Simulation summary

## copper in Fm-3m, Ir-H pair (Ir on Cu's site and interstitial H), 108-site cell, d_pair = 3.20 Å, 3 host neighbors in common, CN(H–Cu) = 6
DFT (r2SCAN) results
remark: not checked against measurements
binding energy (positive for attraction): -0.063 eV

## Al(CH3O)(CH3)2 adsorbed on Al-terminated D023-ZrAl3(110)
RPBE//rev-vdW-DF2 results
remark: the same calculation in rev-vdW-DF2 missed its lab check; some starts fell apart, so it may be short-lived
chemisorption or physisorption energy (negative if bound): -0.96 eV
formation energy taking Al(s), CH4(g), H2O(g) and H2(g) as the reference states: 1.01 eV

## amorphous HfO2 with 6.7 OH per nm², recoil ejection of Hf(OH) from the surface, kick along the outward normal to the group Hf(OH) as a whole, which has 5 Hf-O bonds to the surface and whose Hf lies 3.64 Å below the highest atom, 1.19 nm² cell at 0 K, one trajectory after a recoil of 21.96 eV, the departing fragment being the kicked atoms with any ligands that hung on them, less any that have broken away
r2SCAN molecular dynamics results
remark: may be off, as the trajectory didn't conserve energy well; a learned potential made the glass
departing fragment's kinetic energy normal to the surface at 102.57 fs: 5.76 eV
departing fragment's kinetic energy normal to the surface at 124.96 fs: 4.94 eV
departing fragment's kinetic energy normal to the surface at 147.2 fs: 4.63 eV
departing fragment's kinetic energy normal to the surface at 171.47 fs: 3.92 eV
departing fragment's kinetic energy normal to the surface at 198.63 fs: 3.25 eV
departing fragment's kinetic energy normal to the surface at 227.11 fs: 2.71 eV

## zinc-doped ZrO2 in the polar Pca2_1 phase, Zn on 3.12% of cation sites with compensating V_O on 1.56% of O sites, (001) epitaxial film, biaxial strain of +2%, alloy modelled by one Zr31ZnO63 SQS, spatially uniform switching where the spacer layers turn polar and the polar layers turn into spacers
DFT (LDA) results
remark: the same calculation in r2SCAN+rVV10 missed its lab check; real films switch at far lower fields
intrinsic switching field from the maximum slope of the energy path, forward: 35.1 MV/cm
Ec (intrinsic, max. path slope, backward): 34.7 MV/cm

## dicobalt hexacarbonyl tert-butylacetylene adsorbed on bare GaN(10-10), coverage 0.55 per nm², reacted: 1 of its Co on 1 Ga, 2 of its C on 1 N, 3 of its O on 1 Ga, rearranged, and in the adsorbate 1 C-C and 1 Co-C bonds formed
RPBE-D3//r2SCAN+rVV10 results
remark: not checked against measurements; other products may be lower
reactive adsorption energy from the gas (negative if exothermic): -3.47 eV

## wurtzite AlN in P63mc, Ti on Al's site, charge -1, spin 1, about C3v symmetry, nucleus: Al with 4 N at 1.85 to 1.92 Å, 2.93 Å from the atom with the most spin, mean of 3 alike
DD-PBE0 on HSE06 geometries results
remark: the sign means little, as η is near 1
e²qQ/h of ²⁷Al: -1.85 MHz

## α-quartz SiO2 in P3221, C on O's site next to interstitial K, net spin 1 μB at charge 0 and 0 μB at charge -1
DFT (r2SCAN) results
ΔQ in the one-dimensional configuration coordinate diagram (0/-1): 1.59 amu^½ Å
largest shift in atomic position between the relaxed 0 and -1 charge states: 0.10 Å

## Nb in place of one Ti atom 4.2 Å below the TiN(100) surface
BEEF-vdW on rescaled rev-vdW-DF2 geometries results
remark: the same calculation in rev-vdW-DF2 missed its lab check on pure metals; run without spin, though it may be magnetic
Nb_Ti defect formation energy with chemical potentials from solid Nb and solid Ti: 1.50 eV

## zirconium disilicide in Cmcm, vacancy-mediated migration of Co, Zr-site substitution with a V_Zr partner, c < a < b setting
RPBE on r2SCAN geometries results
remark: the same calculation in r2SCAN missed its lab check
activation energy of diffusion at a fixed vacancy concentration: 2.79 eV

## NbOI2-type phase of monolayer NbOI2, uniaxially strained by +4% along the M–O chains, halogen-bridged direction fixed, relaxation started from a polar structure
DFT-PBEsol results
remark: not checked against measurements
2D stress along the metal-oxygen chain axis, positive if tensile: 2.61 N/m
2D stress along the halogen-bridging direction, tension positive: 0.22 N/m

## substitutional defect Sc_Hf in an unsupported 1T-HfS2 sheet one monolayer thick
hybrid DFT (HSE06) results
q at EF = E_VBM + Eg/2: -1 e
highest thermodynamically stable charge state: 1 e
most negative stable charge state: -1 e

## slab model of the orthorhombic Pca21 HfO2 (100) surface (free-standing, 6 cation layers), polar axis c, 1×2 cell, bare, 1 La for Hf and 1 F for O per 51 Å² cell, dopants in the outermost cation layer
LDA on r2SCAN+rVV10 geometries results
remark: the same calculation in r2SCAN+rVV10 missed its lab check; the doped film is only metastable
E_seg vs. slab center (negative favors segregation): -2.414 eV per La

## H_i in a-In-Ga-Zn-O (In:Ga:Zn = 5:1:6), N = 162 atoms, sample 6
r2SCAN + transition-state theory results
remark: a learned potential made the glass; not checked against measurements
H/D diffusivity ratio, DH/DD, at 100 °C: 1.8

## the reaction CH3C(O)2CHC(CH3)O* → acac* + O* on Rh(100), acac: acetylacetonate
optB88-vdW//rev-vdW-DF2 results
remark: the same calculation in rev-vdW-DF2 missed its lab check
forward activation barrier from the adsorbed reactant: 0.23 eV

## gaseous ScH(NEtMe)2, name: bis(ethylmethylamido)hydridoscandium
ωB97M-V//ωB97X-D3(BJ) results
remark: not checked against measurements
vertical IE: 7.85 eV
adiabatic ionisation energy to the rearranged cation: 7.13 eV
adiabatic electron affinity: 0.25 eV
anion VDE: 0.46 eV

## clean Ge(100)-p(2×2) buckled-dimer surface after addition of 0.8 HCl per nm², recoil ejection of GeCl from the surface, whole GeCl group kicked along the outward surface normal, 3 Ge–Ge bonds to the surface, group's Ge atom 2.04 Å below the topmost atom, 1.28 nm² cell, 0 K
r2SCAN+rVV10 on r2SCAN geometries results
remark: the same calculation in r2SCAN missed its lab check on differences between elements' cohesive energies
energy to remove a neutral GeCl fragment to infinity without any relaxation: 5.07 eV

## aqueous cleavage of the Si-O bond of Si(OH)-O at a corner of the cage Si4O6, whose other corners bear H (a cluster model of SiO2) by water (helped by H3PO4), extra explicit waters: 3, etchant: 1 M, mechanism: associative
r2SCAN-D4/SMD//B3LYP-D4 results
remark: this method missed its lab check
ΔG‡(25 °C, largest rise from reactants or any earlier minimum): 53.0 kJ/mol
log₁₀(k_TST/s⁻¹) per bond (25 °C, [etchant] = 1 M): 3.5

## bare monoclinic-phase ZrO2 (-111) substrate, surface Zr atom (bonded to 6 O, and to N of the adsorbate; 1.3 Å below the adsorbate-free surface's top heavy atom) beside intact adsorbed NMe3, θ = 0.75 nm⁻²
PBEsol ΔSCF on r2SCAN+rVV10 geometries results
remark: its lab check passed, but had no case like this; less sure for a transition metal in a compound
Zr 3d5/2 BE shift from the substrate signal: -0.03 eV

## zirconium disulfide in P-3m1, 1T, (0001)[1-100] shear deformation, relaxed-stress conditions for all other components
r2SCAN+rVV10 results
remark: the indices depend on the axes' setting, which may be turned 180° about c from the usual one
strain along the plane normal under 1.4% shear: 0.0 %
strain along the plane normal under 3.5% shear: 0.2 %
strain along the plane normal under 7% shear: 0.7 %
strain along the plane normal under 8.8% shear: 1.1 %
strain along the plane normal under 10.5% shear: 1.4 %
strain along the plane normal under 14% shear: 2.0 %

## (10-10) LaCl3, reaction La(N2H4)* + 3 Cl* → La vacancy + LaCl3(N2H4)(g) at a top La atom (originally bonded to 8 Cl), 1.96 nm² supercell
r2SCAN+rVV10 results
remark: not checked against measurements
desorption energy (E_des) of the etch product: 4.87 eV

## pristine Si(100) in the p(2×2) asymmetric-dimer structure, one impact of a neutral 25 eV N atom, normal incidence, impact line 1.79 Å from a top Si atom and 0.84 Å from another Si atom 1.4 Å below the top, slab at 0 K, at peak force on the projectile
r2SCAN+rVV10 on r2SCAN geometries results
remark: not checked against measurements; one trajectory, not a mean
potential energy referenced to the undisturbed surface and a distant projectile: 6.58 eV

## cubic yttrium oxide, Hf on the Y site, charge 0, spin 1/2, on the Y site with 6 O at a mean 2.28 Å, about C1 symmetry, nucleus: Y with 6 O at 2.24 to 2.38 Å, 3.81 Å from the atom with the most spin
PBEsol on HSE06 geometries results
spin density integrated over the atom's Voronoi cell: 0.118 electrons

## the gas-phase reaction CH2CHNCCH2 → CH2CN + CH2CH
r2SCAN-D4//PBE0-D3(BJ) results
remark: not checked against measurements
reaction enthalpy at 298 K: 266.7 kJ/mol

## HZO in Pc, F-Al pair (F_O–Al_Zr), polar orthorhombic phase, Hf and Zr in alternate (001) planes, charge +1, spin 1/2, on the O site with 2 Hf and 1 Zr at a mean 2.11 Å, about C1 symmetry, nucleus: Hf with 7 O at 2.05 to 2.29 Å, 3.64 Å from the atom with the most spin
PBEsol on HSE06 geometries results
remark: a lower, rearranged state exists; the isotropic part lacks core polarization
isotropic hyperfine coupling constant of ¹⁷⁷Hf: -4.74 MHz
axial part (A∥ − A_iso)/2 of the ¹⁷⁷Hf hyperfine tensor: 0.37 MHz

## amorphous indium gallium oxide with an atomic In:Ga ratio of 3:1, O atom (bonded to 3 In and 1 Ga; 3.33 Å from the defect) at interstitial H (charge -1; as a hydroxyl; nearest metals In at 2.6 Å, In at 2.6 Å, In at 2.7 Å, In at 2.7 Å and In at 3.1 Å)
HSE06 on r2SCAN geometries results
remark: such values missed their lab check; a learned potential made the glass; metals trap two of the electrons, and in HSE06 such forms are almost never as stable as charge +1; includes a lasting rearrangement of the glass
¹⁷O quadrupole coupling C_Q (eQV_zz/h): 2.22 MHz

## uncovered β-Ga2O3 (010) surface, ordered monolayer of the thiol C12H26S (R-SH → RS* + H*, R = dodecyl, H* on a surface anion)
BEEF-vdW on rev-vdW-DF2 geometries results
remark: not checked against measurements; the uncoated surface has a lower, rebuilt form; a small difference, which magnifies errors
differential reaction energy per molecule from 1.46 to 2.91 molecules/nm² (negative = favorable): -2.2 eV

## alpha-quartz germanium dioxide in P3121, F-Al pair (F_O–Al_Ge), charge -1, spin 1/2, about C1 symmetry, nucleus: O with 2 Ge at 1.72 to 1.79 Å, 1.79 Å from the atom with the most spin
DD-PBE0 on HSE06 geometries results
remark: this charge is never the stable one
isotropic ¹⁷O HFCC: -95.7 MHz
electron–nuclear dipolar coupling constant T for ¹⁷O (A∥ = A_iso + 2T): -10.2 MHz
eQV_zz/h at the ¹⁷O nucleus: -7.93 MHz
spin density integrated over the atom's Voronoi cell: 0.066 electrons

## Ir(acac)(CO)2 adsorbed on Ir(211) precovered with 1.6 acac per nm², 1.82 nm² cell, acac: acetylacetonate
rev-vdW-DF2 results
remark: the layer rearranges into a higher form than its reference, and a lower one may exist; the layer has a lower arrangement that the search missed; the search may have missed a lower arrangement of the layer
minimum Ir-Ir bond length between adsorbate and surface: 2.64 Å
shortest O–Ir bond length between adsorbate and surface: 2.12 Å
shortest C–Ir bond length between adsorbate and surface: 1.95 Å
max. C-C bond length (adsorbate): 1.50 Å
longest carbon-oxygen bond length in the adsorbate: 1.28 Å
d(Ir–O) in the adsorbate: 2.15 Å

## the gas-phase abstraction Pt(CH3)2(CO)2 + O → Pt(CH2)(CH3)(CO)2 + OH
transition-state theory with Eckart tunneling on CCSD(T)//ωB97X-D3(BJ) results
remark: not checked against measurements; its basis overbinds saddles with such heavy atoms, so the barrier is probably too low
log10 of the bimolecular rate constant in cm³/(molecule·s) at 100 °C (high-pressure limit): -14.7
log10 of the bimolecular rate constant in cm³/(molecule·s) at 200 °C (high-pressure limit): -14.1
log10 of the bimolecular rate constant in cm³/(molecule·s) at 300 °C (high-pressure limit): -13.7
log10 of the bimolecular rate constant in cm³/(molecule·s) at 400 °C (high-pressure limit): -13.4

## antimony telluride, recoiling Te atom, tetradymite structure, recoil atom with 6 Sb bonds, 140-atom supercell at 0 K, r2SCAN+rVV10 equilibrium lattice, kicked along [0.61 -1 0.39 -0.08], 37° off the nearest bond, line of flight 1.6 Å from the Te atom 4.0 Å ahead, one trajectory, recoil energy 20.6 eV
RPBE on r2SCAN geometries results
remark: not checked against measurements
highest potential energy of any trajectory frame, referenced to the ideal crystal: 14.99 eV

## AlAs (F-43m) with Te replacing 1.56% of the As atoms (3.4×10²⁰ cm⁻³), periodic dopants in the neutral charge state, lattice vectors of the r2SCAN-relaxed undoped host, spin-orbit effects omitted
HSE06 on r2SCAN geometries results
remark: not checked against measurements
number of delocalised electrons contributed per dopant: 1
calculated Eg (undoped host): 2.086 eV

## Pd at the Σ5 (310)[001] symmetric tilt grain boundary in bcc Mo, one solute atom per 0.78 nm²
DFT-PBEsol results
remark: only its sign in r2SCAN was checked against measurements
ΔW_sep per solute atom (Rice-Wang), solute at the most stable site of either fracture surface, negative for embrittlement: -1.08 eV